cubic Fr3Bi(110) surface (No. 225), thickness t = 13.3 Å / HSE06 (remark: doubtful: this k-mesh is coarse for a metal) / ionization energy 2.2 eV